Formula, System, Theory, Remark, E_TS relative to the gas-phase reactant [eV]
CH3CH(CH3)OH(ad) → CH3C(CH3)OH(ad) + H(ad) on Cp/Ir(111) (Cp precoverage 1.9 × 10¹⁴ cm⁻²), simulation cell of 1.61 nm² in the surface plane, optB88-vdW//rev-vdW-DF2, the same calculation in rev-vdW-DF2 missed its lab check on clean surfaces' barriers; the layer has a lower arrangement that the search missed; any barrier to entering the layer is left out, 0.09